{"formula": "Mg2SnS4", "sg": "Pnma", "xc": "DFT-r2SCAN", "heat of formation [eV atom⁻¹]": -1.2}
{"formula": "Bi₂₄Nb₂O₄₁", "sg": "No. 16", "xc": "DFT-PBEsol", "heat of formation [eV atom⁻¹]": -1.4}
{"formula": "YNiIr₂Si₂", "sg": "No. 74", "xc": "DFT-r2SCAN", "heat of formation [eV atom⁻¹]": -1.0}
{"formula": "Bi₃AsSe₂", "sg": "No. 15", "xc": "DFT-PBEsol", "heat of formation [eV atom⁻¹]": -0.1}
{"formula": "BiGaO₃", "sg": "No. 161", "xc": "r2SCANh", "heat of formation [eV atom⁻¹]": -1.6}
{"formula": "Ge₂Se", "sg": "No. 63", "xc": "r2SCAN+D4", "heat of formation [eV atom⁻¹]": -0.1}
{"formula": "TaWSe₄", "sg": "No. 187", "xc": "rev-vdW-DF2", "heat of formation [eV atom⁻¹]": -0.7}
{"formula": "Hf₂Ge", "sg": "No. 140", "xc": "DFT-r2SCAN", "heat of formation [eV atom⁻¹]": -0.7}